DFT results

We ran r2SCAN on Hf-doped GaAs (F-43m, 3.4×10²⁰ cm⁻³, 1.56% of Ga sites substituted) (neutral dopants in a periodic supercell, undoped r2SCAN lattice parameters, without SOC) (remark: the same calculation in HSE06 missed its lab check; dopant states pin the Fermi level, so the carrier count is an estimate) and found that its theoretical change in the band gap on doping (between the host-like band edges) is 0.073 eV. We ran LAK on r²SCAN geometries on Zn-doped GaP (F-43m, 3.9×10²⁰ cm⁻³, 1.56% of Ga sites substituted) (neutral dopants in a periodic supercell, undoped r2SCAN lattice parameters, without SOC) (remark: the same calculation in HSE06 missed its lab check) and found that its theoretical change in the band gap on doping (between the host-like band edges) is -0.031 eV. When Ge-doped GaP (F-43m, 7.7×10²⁰ cm⁻³, 3.12% of P sites substituted) (neutral dopants in a periodic supercell, undoped r2SCAN lattice parameters, without SOC) is calculated with LAK on r²SCAN geometries (remark: the same calculation in HSE06 missed its lab check), the theoretical change in the band gap on doping (between the host-like band edges) is -0.174 eV. When Sc-doped InAs (F-43m, 5.6×10²⁰ cm⁻³, 3.12% of In sites substituted) (regular array of uncharged dopant atoms, r2SCAN+rVV10-optimized cell of the undoped host, spin-orbit effects omitted) is calculated with TASK on r²SCAN geometries (remark: the same calculation in HSE06 missed its lab check), the theoretical change in the band gap on doping (between the host-like band edges) is 0.177 eV. We ran LAK on r²SCAN+rVV10 geometries on substitutionally doped 2H-WSe2 (P63/mmc, Te on Se, site fraction 6.25%, N_Te = 2.0×10²¹ cm⁻³) (layered bulk crystal, periodic neutral dopants, pristine r2SCAN+rVV10 cell, no SOC) (remark: the same calculation in HSE06 missed its lab check) and found that its theoretical change in the band gap on doping (between the host-like band edges) is -0.043 eV. When 1.4×10²¹ cm⁻³ Be-doped InAlP2 (P-4m2 host, Al-site dopant fraction 12.5%) (ordered-alloy model without spin-orbit coupling, periodic arrangement of neutral dopant atoms, undoped bulk r2SCAN cell dimensions) is calculated with HSE06 on r²SCAN geometries (remark: this method missed its lab check), the theoretical change in the band gap on doping (between the host-like band edges) is -0.055 eV. We ran r2SCAN on Zn2SnO4 (P4122) with Ce on 12.5% of the Zn sites (3.1×10²¹ cm⁻³) (periodic array of neutral dopants, site beside 4 O, at the undoped r2SCAN lattice, no spin-orbit coupling) (remark: the same calculation in HSE06 missed its lab check) and found that its theoretical change in the band gap on doping (between the host-like band edges) is 0.177 eV. We ran TASK on r²SCAN geometries on hafnium-doped anatase TiO2 (I41/amd), 6.25% Ti-site substitution, 1.8×10²¹ cm⁻³ (neutral dopants in a periodic supercell, undoped r2SCAN lattice parameters, without SOC) (remark: the same calculation in HSE06 missed its lab check) and found that its theoretical change in the band gap on doping (between the host-like band edges) is 0.059 eV.